DFT results

- tetragonal InY<sub>2</sub>Ag (P4/mmm, no. 123): PET-MAD-S 1.6 (machine-learned potential) (remark: without LO-TO splitting) highest zone-center phonon 145 cm⁻¹
- tetragonal ZrRu<sub>4</sub>Al<sub>3</sub> (P4/mmm, no. 123): MACE-MPA-0 (machine-learned potential) (remark: without LO-TO splitting) highest zone-center phonon 319 cm⁻¹